Within DFT (r2SCAN), a pair made of Y replacing La and Y replacing La in A-La₂O₃ (charge state 0) (remark: such values missed their lab check, which had only other elements) is found to have an initial-state contribution to the La 3d XPS binding-energy shift from the pristine crystal, averaged over 2 atoms 3.3 Å from the defect centre of -0.02 eV, an initial-state contribution to the La 3d XPS binding-energy shift from the pristine crystal, averaged over 2 atoms 4.3 Å from the defect centre of 0.08 eV, an initial-state contribution to the La 3d XPS binding-energy shift from the pristine crystal, averaged over 2 atoms 4.7 Å from the defect centre of -0.08 eV and an initial-state contribution to the La 3d XPS binding-energy shift from the pristine crystal, averaged over 2 atoms 5.9 Å from the defect centre of 0.09 eV.